{"formula": "amorphous In-Ga-Zn oxide (In:Ga:Zn = 1:3:6)", "case": "O atom (neighbours Ga at 1.84 Å (which has 4 O), Ga at 1.90 Å (4 O), Zn at 2.12 Å (4 O)), defect-free, quenched sample 2", "xc": "r2SCAN ΔSCF", "remark": "not checked against measurements; a learned potential made the glass", "O 1s core-level binding energy shift relative to the O average in the defect-free film [eV]": 0.36}
{"formula": "rutile germanium dioxide", "case": "oxygen divacancy (V_O–V_O), ground-state configuration in each charge state", "xc": "HSE06", "remark": "not checked against measurements", "ΔEf (q = 0) at a hydrostatic volume change ΔV/V0 = -1.5% [meV]": 44, "ΔEf (q = 0) at a hydrostatic volume change ΔV/V0 = +1.5% [meV]": -107, "formation energy at -2% (001) biaxial strain relative to the unstrained crystal, q = 0 [meV]": 163, "formation energy relative to the unstrained crystal at -1% strain under [100] uniaxial stress, defect charge 0 [meV]": 30, "formation energy relative to the unstrained crystal at +1% strain under [100] uniaxial stress, defect charge 0 [meV]": -37}
{"formula": "T-phase (P42/nmc) ZrO2 (001) film with 6 layers of metal ions and vacuum on both sides", "case": "planes indexed using lattice constants 3.6, 3.6, 5.2 Å, surface oxygen replaced by NH, 1 on each face of the 26 Å² cell", "xc": "r2SCAN+rVV10", "remark": "not checked against measurements", "surface energy per unit area (mean of both faces, relative to the crystal and free NH3 and H2O at 0 K) [J m⁻²]": 2.32, "relative energy (references: monoclinic P21/c bulk, free NH3 and free H2O, 0 K) [meV per cation]": 684.1, "parent bulk phase energy with the monoclinic (P21/c) bulk set to zero [meV per cation]": 60.9, "E_sub per O replaced by NH (referenced to the clean slab, NH3 consumed, H2O formed, negative if favored) [eV]": 1.080}
{"formula": "InGaZnO4 in a low-density amorphous state at 4.75 g/cm³", "case": "Zn atom (bonded to 3 O; 3.64 Å from the defect) at an O vacancy (charge 0; the missing O was bonded to 1 In and 1 Ga; nearest metals In at 1.6 Å, Ga at 1.6 Å, In at 3.2 Å, Zn at 3.6 Å and Ga at 3.8 Å)", "xc": "r²SCAN", "remark": "not checked against measurements; a learned potential made the glass; with the core hole its sign may differ", "Zn 1s XPS binding energy shift (initial-state approximation) referenced to the mean of all Zn sites in the defect-free film [eV]": 0.41, "ΔEB(Zn 1s, initial state) with respect to the same site in the defect-free cell [eV]": 0.09}
{"formula": "Si(OEt)4 adsorbed on Si(100)-(2×1), with one H on each dimer atom", "case": "molecularly adsorbed at 0.85 per nm²", "xc": "RPBE-D3//r2SCAN+rVV10", "remark": "not checked against measurements", "adsorption energy E_ads (negative = exothermic) [eV]": -0.57}
{"formula": "La2Zn5Pb", "sg": "Cmcm", "case": "r2SCAN-optimized geometry with lattice parameters a < c < b", "xc": "LAK + Boltzmann transport with a constant mean free path", "remark": "not checked against measurements", "three-axis average of the transverse orbital MR at a field-mean free path product of 100 T nm [%]": 2.5, "three-axis average of the transverse orbital MR at a field-mean free path product of 1000 T nm [%]": 69, "relative resistivity change from orbital motion in a longitudinal magnetic field, averaged over three axes at Bℓ = 100 T nm [%]": 1.6, "relative resistivity change from orbital motion in a longitudinal magnetic field, averaged over three axes at Bℓ = 1000 T nm [%]": 37}
{"formula": "bare Ru(0001) surface", "case": "HfI4 adsorbed on a full inhibitor layer of (dimethylamino)trimethylsilane (bound by SiMe3(NMe2) → SiC5H14N* + ½ H2; 1.9 per nm²), less one molecule per cell,, A = 1.57 nm² per cell", "xc": "r2SCAN+rVV10", "remark": "not checked against measurements", "adsorption energy for molecular (undissociated) adsorption, negative if favorable [eV]": -4.97}
{"formula": "bare monoclinic HfO2(-111)", "case": "ordered monolayer of the carboxylic acid C13H10O2 (R-COOH → RCOO* + H*, R = biphenyl-4-yl, H* on a surface anion), 4.58 molecules per nm², 2 per cell", "xc": "BEEF-vdW on rev-vdW-DF2 geometries", "remark": "not checked against measurements", "ΔE_rxn per molecule (vs uncoated surface + gas, negative if favourable) [eV]": -2.12}
{"formula": "SiIN(C(CH3)(NCH3))(CH3) at the Si-terminated CoSi2 (111) surface", "xc": "r2SCAN+rVV10//rev-vdW-DF2", "remark": "the same calculation in rev-vdW-DF2 missed its lab check", "formation energy with respect to gaseous CH4, NH3, SiH4, HI and H2 [eV]": 1.55}
{"formula": "a single Mo adatom on Mo(110) with Pd in a quarter of its top layer", "xc": "r2SCAN+rVV10", "remark": "this method missed its lab check on metal adatoms; the added element's arrangement is assumed", "adsorption energy relative to the free atom (negative = bound) [eV]": -4.821}
{"formula": "protonolysis reaction SiH4(g) + HI(g) → SiH3I(g) + H2(g)", "xc": "ωB97M-V//ωB97X-D3(BJ)", "ΔH of reaction at 298 K [kJ/mol]": -60.9, "reaction Gibbs energy ΔrG at 100 °C and 1 bar [kJ/mol]": -57.2, "reaction Gibbs energy ΔrG at 200 °C and 1 bar [kJ/mol]": -56.6, "reaction Gibbs energy ΔrG at 300 °C and 1 bar [kJ/mol]": -56.3, "reaction Gibbs energy ΔrG at 400 °C and 1 bar [kJ/mol]": -56.0}
{"formula": "gas-phase ion-pair formation e⁻ + Nb(NtBu)(NEt2)3 → Nb(NEt2)3⁺ (rearranged) + NtBu⁻ + e⁻", "xc": "r2SCAN-D4//ωB97X-D3(BJ)", "remark": "not checked against measurements", "thermodynamic energy threshold E_thr at 0 K [eV]": 9.98}